## LaS(100) on top of Ca₄Bi₂O(001)
r2SCAN+rVV10 results
smallest cross-interface atomic separation: 2.88 Å
interface dipole: -0.736 eV

## ScPd₃(111) on top of HgIn(011̄2)
r2SCAN+rVV10 results
work of separation: 2.43 J m⁻²
smallest cross-interface atomic separation: 2.67 Å
work function of the film minus that of the substrate: 0.471 eV

## ZrSiO₄(101) (zircon type)/Ir(111) interface
r2SCAN+rVV10 with HSE06 band edges results
electron Schottky barrier: 3.68 eV

## ScNi₂(100)/trigonal La₂O₃(0001)
r2SCAN+rVV10 with HSE06 band edges results
remark: this method failed a lab check: a barrier's change between two metals on one substrate
electron Schottky barrier: 1.32 eV
hole Schottky barrier: 3.95 eV

## I41/amd Sn(110) on Fm-3m TaC(100), fit 2
r2SCAN+rVV10 results
work of separation: 1.15 J m⁻²
smallest cross-interface atomic separation: 2.57 Å
work function of the film minus that of the substrate: 0.917 eV

## NbGe₂(101̄1) on top of Ru(101̄1)
r2SCAN+rVV10 results
work of separation: 4.48 J m⁻²
smallest cross-interface atomic separation: 2.43 Å
work function of the film minus that of the substrate: -0.486 eV

## Bi₂Al₄O₉(010) on top of SrTiO₃(110)
r2SCAN+rVV10 results
work of separation: 0.431 J m⁻²
smallest cross-interface atomic separation: 2.24 Å
interface dipole: -1.00 eV

## CoSi₂(111)/ScN(100)
r2SCAN+rVV10 with HSE06 band edges results
remark: this method failed a lab check: a barrier's change between two metals on one substrate
electron Schottky barrier: -0.154 eV
hole Schottky barrier: 1.08 eV

## Fe3Co7 in C2/m, (310) surface
r2SCAN meta-GGA results
electron work function: 4.46 eV

## CaMg₂Bi₂(0001) on top of BaMoO₄(001)
r2SCAN+rVV10 results
work of separation: 0.835 J m⁻²
smallest cross-interface atomic separation: 1.99 Å
interface dipole: 0.508 eV

## PtS2 on HfSe2
r2SCAN+rVV10 with HSE06 band edges results
remark: this method failed a lab check: barrier for holes
barrier height for holes going from the bottom layer to the top layer: 1.00 eV

## Cu₂CdGeSe₄(001) grown on InP(100)
r2SCAN+rVV10 with HSE06 band edges results
barrier height for holes going from the film to the substrate: -0.506 eV
barrier height for electrons going from the substrate to the film: -1.06 eV

## Au(111) on top of Ag₃PSe₄(010)
r2SCAN+rVV10 results
smallest cross-interface atomic separation: 2.56 Å
interface dipole: 0.234 eV

## NbGa₃(001) on top of Ir(100)
r2SCAN+rVV10 results
work of separation: 5.90 J m⁻²
smallest cross-interface atomic separation: 2.64 Å
work function of the film minus that of the substrate: -1.33 eV

## CaCO₃(101̄1) grown on hexagonal CuAlO₂(112̄0)
r2SCAN+rVV10 with HSE06 band edges results
barrier height for holes going from the film to the substrate: -2.66 eV
barrier height for electrons going from the substrate to the film: 0.973 eV

## orthorhombic PbGa₂O₄(011) in Ama2, orthorhombic
r2SCAN meta-GGA results
remark: may be polar
surface formation energy: 1.11 J m⁻²

## Pt(100) on top of TiW(100) [bcc (100)]
r2SCAN+rVV10 results
work of separation: 6.46 J m⁻²
smallest cross-interface atomic separation: 2.54 Å
work function of the film minus that of the substrate: 1.98 eV

## Li₃As(0001) on top of Tl₂PtCl₆(111)
r2SCAN+rVV10 results
work of separation: 0.733 J m⁻²
smallest cross-interface atomic separation: 2.23 Å
interface dipole: -2.33 eV

## Pm-3m KMgF3(100) on F-43m InAs(100)
r2SCAN+rVV10 results
work of separation: 0.378 J m⁻²
smallest cross-interface atomic separation: 2.51 Å
interface dipole: -0.945 eV

## P4mm BaTiO3(110) on Pm-3m RbGeI3(110)
r2SCAN+rVV10 results
work of separation: 0.346 J m⁻²
smallest cross-interface atomic separation: 2.92 Å
interface dipole: -0.0225 eV

## Ruddlesden-Popper Ba₂ZrO₄
r2SCAN meta-GGA results
shear modulus of elasticity: 59 GPa
Young's modulus: 152 GPa

## BaMg₂Bi₂(0001) on top of InP(111)B
r2SCAN+rVV10 results
work of separation: 1.21 J m⁻²
smallest cross-interface atomic separation: 2.43 Å
interface dipole: -1.12 eV

## Ge/ZnSe heterojunction, strained to Ge (110)
HSE06 + spin-orbit coupling results
barrier height for holes going from the first layer to the second layer: 1.55 eV
theoretical E_g(first layer): 0.716 eV
theoretical E_g(second layer): 2.32 eV
experiment: the interface of Ge with ZnSe: valence band offset 1.52 eV (in size)

## Cr₂AlC(0001) on top of Nb₅Te₄(110)
r2SCAN+rVV10 results
work of separation: 2.63 J m⁻²
smallest cross-interface atomic separation: 2.53 Å
work function of the film minus that of the substrate: 0.863 eV